DFT results

DFT-r2SCAN gives a pair of substitutional Cl and S atoms on the Cu sublattice of Cu in #225 (108-atom host supercell) (remark: this method missed its lab check on indium's pairs in Cu and Ag; the two sharing one site, which wasn't tried, may be lower; the interaction reaches far, so further shells and periodic images may matter) a binding energy of the lowest-energy configuration found (positive = attractive) of 0.494 eV.
rev-vdW-DF2 gives the loss of one H atom from adsorbed CH2NH to the Hf/N-terminated HfN(100) surface, leaving CHNH* and H* (remark: this method missed its lab check; the program warned about an electronic state) an E_TS − E_IS, with the adsorbed reactant as initial state of 0.68 eV and a transition-state energy relative to the gas-phase reactant of -1.30 eV.
r²SCAN+rVV10//rev-vdW-DF2 gives the reaction AlH2(acac)* → AlH(acac)* + H* on Al/Sc-terminated Al3Sc(111) (acac: acetylacetonate) (remark: the same calculation in rev-vdW-DF2 missed its lab check) an E_TS − E_IS, with the adsorbed reactant as initial state of 0.21 eV and a transition-state energy relative to the gas-phase reactant of -1.67 eV.
r²SCAN+rVV10 gives the reaction HfCl4 → HfCl3* + Cl* at a full inhibitor layer of bis(dimethylamino)dimethylsilane (bound by SiMe2(NMe2)2 → SiC6H17N2* + ½ H2; 1.9 per nm²) on bare Ru(0001) (1.57 nm² cell) (remark: not checked against measurements; an unconfirmed saddle; the inhibitors move aside, over an unknown barrier) a ΔE‡ relative to the separated reactants of -0.73 eV, a reaction barrier from the adsorbed state of 0.13 eV and an inhibitor-induced shift in transition-state energy (inhibited minus uninhibited surface, each at its best site) of 2.09 eV.
r²SCAN+rVV10 gives substitutional Mo at the S site in a freestanding 2H-MoS2 monolayer under a compressive biaxial strain of 2% (remark: not checked against measurements) an E_form (neutral, ref. bcc Mo and α-S) of 5.06 eV, an E_f (q = 0, Mo-rich) of 3.69 eV and an E_f (q = 0, S-rich) of 7.79 eV.
HSE06 + one-dimensional multiphonon theory predicts that a missing N atom complexed with Ga-site Sn in wurtzite GaN in #186 (total spin moment of 1 μB in the +1 charge state and 0 μB in the 0 charge state) (remark: such values missed their lab check badly, and real capture can be far faster) has an electron capture cross section by direct multiphonon emission at room temperature for the defect in charge state +1 of 3e-14 cm², an electron capture cross section by direct multiphonon emission at 150 K for the defect in charge state +1 of 7.3e-14 cm², an electron capture cross section by direct multiphonon emission at 450 K for the defect in charge state +1 of 1.7e-14 cm², an electron capture coefficient C_n at room temperature by direct multiphonon capture, initial charge state +1 of 7.8e-07 cm³/s and a thermal activation energy of σ_n near 300 K, electron capture at q = +1 of -0.04 eV.
PBEsol ΔSCF on r²SCAN geometries predicts that N-site P in β-Si3N4 (charge +2, on the N site with 3 Si at 1.73 Å, atom: N with 1 P at 1.85 Å and 3 Si at 1.92 Å, 1.8 Å from the defect) (remark: such values missed their lab check) has a N 1s binding energy shift with respect to the corresponding site in the pristine bulk of 3.07 eV and a N 1s core-level binding energy shift relative to the average over N sites in the perfect crystal of 2.79 eV.
DFT-PBEsol predicts that antipolar o-ZrO2 (Pbca) with 3.12% Ba cation substitution compensated by 1.56% vacancies on the O sublattice (in-plane cell vectors of the polar phase's (111) plane scaled by +1% biaxial strain, own orientation of lowest energy, one special quasi-random Zr31BaO63 cell) (remark: not checked against measurements) has a pseudocubic lattice parameter, shortest axis of 5.064 Å, an intermediate pseudo-cubic cell parameter of 5.123 Å and a largest pseudocubic lattice parameter of 5.294 Å.